r²SCAN+rVV10 gives RbGdCuS3 [Cmcm] a magnetization M of 0.00 μ_B/atom. r²SCAN+rVV10 gives frolovite (B2CaH8O8) a volumetric mass density of 2.33 g cm⁻³. Experimentally, Ca[B(OH)4]2 (P-1) has a density of 2.14 g/cm³ (frolovite, measured specific gravity). DFT (r2SCAN) gives orthorhombic NTaTi [Pnma] a mean atoms-in-molecules (AIM) basin volume for Ti of 9.4 Å^3, a mean atoms-in-molecules (AIM) basin volume for Ta of 18.1 Å^3 and a mean atoms-in-molecules (AIM) basin volume for N of 10.8 Å^3. DFT (r2SCAN) gives monoclinic AgSbSe2 [C2/c] a second-order elastic constant C46 of 1.1 GPa. DFT (r2SCAN) predicts that cubic AlF6K3 [Fm-3m] has a K 3p electron count per atom (filled states) of 6.0, a normalized first moment of the occupied K 3p projected density of states about the VBM of -9.81 eV, an Al 3p electron count per atom (filled states) of 0.5, a normalized first moment of the occupied Al 3p projected density of states about the VBM of -2.51 eV, a F 2p electron count per atom (filled states) of 5.8 and a normalized first moment of the occupied F 2p projected density of states about the VBM of -1.23 eV. DFT (r2SCAN) predicts that tetragonal MoNi3Zn2 [P4/mmm] has a Mo 4d projected DOS at the Fermi level (states/eV per Mo atom) of 0.98, a Ni 3d projected DOS at the Fermi level (states/eV per Ni atom) of 0.54 and a Zn 3d projected DOS at the Fermi level (states/eV per Zn atom) of 0.011. DFT (r2SCAN) gives monoclinic Ag3Ca3Cu [C2/m] a Ca 3d projected DOS at the Fermi level (states/eV per Ca atom) of 0.49, a Cu 3d projected DOS at the Fermi level (states/eV per Cu atom) of 0.060 and an Ag 4d projected DOS at the Fermi level (states/eV per Ag atom) of 0.030. DFT (r2SCAN) gives tetragonal IrRhSn2Sr [P4/nmm] (remark: metallic, and in good metals electrons carry most of the heat) a K/G of 3.54, a speed of sound (longitudinal) of 4.02 km/s, a sound velocity vT (shear mode) of 1.82 km/s, a Debye-averaged speed of sound of 2.06 km/s, a Debye temperature of 218 K and a κph,min of 0.54 W m-1 K-1.